crystal & symmetry & functional & enthalpy of mixing ΔH$_{mix}$ from the P63mc end members ZnO and MgO [meV atom⁻¹] \\
\hline
Mg$_5$O$_6$Zn & No. 157 & SevenNet-l3i5 (machine-learned potential) & -4.514 \\